crystal	space group	theory	remark	result
IrCo3La2P4	P-4m2	DFT-r2SCAN	metallic, and in good metals electrons carry most of the heat	K/μ 1.79; vl 5.66 km s⁻¹; vt 3.20 km s⁻¹; vm 3.56 km s⁻¹; Debye temperature 425 K; minimum lattice thermal conductivity κ_min 1.1 W/m-K
AlCl3	R-3	DFT-HSE06	-	calculated lowest direct bandgap 6.94 eV; calculated band-gap energy (incl. SOC) 6.82 eV
Sn4Rb3Br12	Im-3	r2SCAN+rVV10	-	mean Bader atomic volume of rubidium 31.8 Å³; mean Bader atomic volume of tin 21.1 Å³; mean Bader atomic volume of bromine 41.1 Å³
AlAu2CuTe4	I-42m	DFT-HSE06	-	calculated bandgap 0.0 eV
ordered Zr0.5Ti0.5B2	Immm	DFT-r2SCAN	-	average volume per atom 9 Å³/atom
N3S3F3	R-3	r2SCAN+rVV10	-	average volume per atom 15 Å³/atom
Na2KPSe4	P-421c	r2SCAN+rVV10	-	electron effective mass 0.61 m0
SnZnRhLi	F-43m	DFT-r2SCAN	-	density of states at the Fermi level with spin-orbit coupling 0.35 per eV per atom